DFT-r2SCAN run on manganese platinum antimonide MnPt₆Sb (P4/mmm) finished: modulus of rigidity = 66 GPa, Young's modulus = 180 GPa
DFT-r2SCAN run on Mg₂GeSiN₄ (Pmn2₁) finished: modulus of rigidity = 93 GPa, Young's modulus = 236 GPa
DFT-r2SCAN run on Ca2GdO3 (P-3m1) finished: modulus of rigidity = 83 GPa, Young's modulus = 205 GPa
DFT-r2SCAN run on intermetallic YFe₂Al (R3̄m) finished: modulus of rigidity = 51 GPa, Young's modulus = 130 GPa
r2SCAN+rVV10 run on ordered SbTe₀.₅S₂.₅ (P2₁/m) finished: modulus of rigidity = 7 GPa, Young's modulus = 17 GPa
DFT-r2SCAN run on ditungsten boride (I4/mcm) finished: modulus of rigidity = 168 GPa, Young's modulus = 435 GPa
DFT-r2SCAN run on CdIr2O6 (P-31m) finished: modulus of rigidity = 50 GPa, Young's modulus = 132 GPa
DFT-r2SCAN run on intermetallic Ti₅Sn₂ (C2/m) finished: modulus of rigidity = 59 GPa, Young's modulus = 151 GPa
DFT-r2SCAN run on strontium orthotellurate (R3̄) finished: modulus of rigidity = 37.4 GPa, Young's modulus = 99.5 GPa
r2SCAN+rVV10 run on Rb4SeS (P4/mmm) finished: modulus of rigidity = 7 GPa, Young's modulus = 18 GPa
DFT-r2SCAN run on strontium silver oxide SrAg₆O₄ (Pnna) finished: modulus of rigidity = 16 GPa, Young's modulus = 44 GPa
DFT-r2SCAN run on intermetallic BaRhBi (Pnma) finished: modulus of rigidity = 23 GPa, Young's modulus = 60 GPa